| crystal | symmetry | theory | remark | result |
|---|---|---|---|---|
| Zn3Al4Ga | R-3m | r2SCAN+D3(BJ) | doubtful: it includes the strain energy of another functional's geometry | formation energy referenced to the R-3m phases of Zn3Ga5 and Zn3Al5 -0.173 meV per atom |
| Cl3 Cs1 K2 | Immm, #71 | DFT-HSE06 | - | calculated smallest direct gap 6.180 eV |